DFT results

compound & symmetry & system & method & theoretical VBM–CBM gap [eV] \\
\hline
GeBiSbS4 & - & atomically thin sheet & GW (G0W0@r²SCAN) & 0.76 \\
Rb2LiAsF6 & Fm-3m & -3.6% uniaxial strain along [001], other dimensions held & TASK & 5.73 \\